{"compound": "Mg2PdZn5", "space_group": "I4/mmm", "system": "Mn substituting for Mg, 1 in 8", "method": "HSE", "density of states within about 0.4 eV of the Fermi level [states/eV per atom]": 0.274, "spin polarisation near the Fermi level [%]": -4.77, "largest spin moment on one atom [μB]": 4.336}
{"compound": "Ga3InAg4La2", "space_group": "P-4m2", "system": "substitutional Si on the In site (Si_In), 1-in-4 replacement", "method": "HSE", "density of states within about 0.4 eV of the Fermi level [states/eV per atom]": 0.473}
{"compound": "AuSb", "space_group": "Fm-3m", "system": "neutral Ar in an interstitial position (Ar_i), calculated in a cell of 32 atoms", "method": "GGA-PBEsol", "remark": "doubtful: the cells may differ in a second way, such as a distortion that only some of them made, so their differences needn't come from the stated change", "density of states within about 0.4 eV of the Fermi level [states/eV per atom]": 0.382}
{"compound": "WNb4Se10", "space_group": "Cm", "system": "neutral Se vacancy (V_Se) (site 3 of 10), calculated in a cell of 45 atoms", "method": "GFN1-xTB (tight binding)", "remark": "doubtful: it relaxed to a cell whose proportions differ from the given one's by over 8%", "density of states within about 0.4 eV of the Fermi level [states/eV per atom]": 0.938}
{"compound": "GaZnTiZr", "space_group": "I-4m2", "system": "substitutional Li on the Ga site (Li_Ga), 20% Li doping", "method": "r²SCAN", "density of states within about 0.4 eV of the Fermi level [states/eV per atom]": 0.735}
{"compound": "LaMg2Si2", "space_group": "I4/mmm", "system": "neutral La-on-Mg antisite defect (La_Mg), calculated in a cell of 25 atoms", "method": "HSE", "density of states within about 0.4 eV of the Fermi level [states/eV per atom]": 0.377}
{"compound": "Ba6IrPt2", "space_group": "R-3", "system": "Ca substituting for Ba, 1 in 24", "method": "HSE", "density of states within about 0.4 eV of the Fermi level [states/eV per atom]": 0.541}
{"compound": "Ti8C4NO3", "space_group": "R-3m", "system": "substitutional Si on the C site (Si_C) (site 1 of 2), 6.25% Si doping", "method": "SCAN+rVV10", "density of states within about 0.4 eV of the Fermi level [states/eV per atom]": 0.377}
{"compound": "CuPdLa2Ge2", "space_group": "P-6m2", "system": "neutral Ge vacancy (V_Ge) (next to 3 Pd), calculated in a cell of 24 atoms", "method": "SG4", "remark": "doubtful: the cell's symmetry or starting geometry may have kept it from a lower structure", "density of states within about 0.4 eV of the Fermi level [states/eV per atom]": 0.574}
{"compound": "3R-NbSe2", "space_group": "R3m", "system": "substitutional Cl on the Se site (Cl_Se) (site 1 of 2), 1-in-32 replacement", "method": "HSE06+D3(BJ)", "remark": "doubtful: the cells may differ in a second way, such as a distortion that only some of them made, so their differences needn't come from the stated change", "density of states within about 0.4 eV of the Fermi level [states/eV per atom]": 0.430}
{"compound": "Zn4Pt4La3", "space_group": "C2/m", "method": "GGA-PBEsol", "density of states within about 0.4 eV of the Fermi level [states/eV per atom]": 0.523}
{"compound": "Ta3Zr2Si4", "space_group": "P2_1/c", "system": "neutral Ta vacancy (V_Ta) (14-fold site), calculated in a cell of 36 atoms", "method": "HSEsol", "density of states within about 0.4 eV of the Fermi level [states/eV per atom]": 0.282}
{"compound": "La2Pd4Ga3Si", "space_group": "C222", "system": "neutral Si-on-Ga antisite (4-fold site), 30-atom cell", "method": "rev-vdW-DF2", "density of states within about 0.4 eV of the Fermi level [states/eV per atom]": 0.574}
{"compound": "AuTi4SbN2", "space_group": "P-6m2", "method": "LDA", "density of states within about 0.4 eV of the Fermi level [states/eV per atom]": 0.736}
{"compound": "Ga2PdRhTi2", "space_group": "P-6m2", "method": "GGA-PBEsol", "density of states within about 0.4 eV of the Fermi level [states/eV per atom]": 0.577}
{"compound": "Zn3Ag9La", "space_group": "P-1", "system": "substitutional Mg on the Ag site (Mg_Ag) (10-fold site), 1-in-18 replacement", "method": "LDA", "density of states within about 0.4 eV of the Fermi level [states/eV per atom]": 0.407}